Simulation summary

BN (F-43m), defect pair of Si on the B site and the N vacancy, charge -1, spin 1/2, about C1 symmetry, nucleus: B with 3 N at 1.54 to 1.62 Å and 1 Si at 2.00 Å, 2.72 Å from the atom with the most spin | HSE06 (remark: in a test radical the isotropic part was over 25% off the all-electron value) | isotropic hyperfine parameter a for ¹¹B: 30.9 MHz | axial part b of the boron-11 hyperfine tensor (where A∥ = a + 2b): 4.93 MHz